Simulation summary

crystal  space group  functional  result
Sr3PbSeS3  No. 129  DFT-HSE06  computed direct band gap 1.52 eV
HfPo2O6  No. 71  DFT-HSE06  computed direct band gap 3.44 eV; computed SOC-corrected band gap 2.44 eV; crystal density 10.32 g/cm3; decomposition energy (negative if stable) 109 meV per atom
Be2Al3BS8  C2  DFT-HSE06  computed direct band gap 3.52 eV
KYCd2Te4  No. 164  DFT-HSE06  computed direct band gap 1.97 eV
GeS2 (germanium(IV) sulfide)  No. 137  r2SCAN+rVV10  computed direct band gap 1.73 eV
BeGaBO4  No. 82  DFT-HSE06  computed direct band gap 6.22 eV
InTa7O19  No. 188  DFT-HSE06  computed direct band gap 3.69 eV; crystal density 8.47 g/cm3; decomposition energy (negative if stable) 35 meV per atom
Ti3O3N2  No. 63  DFT-HSE06  computed direct band gap 2.85 eV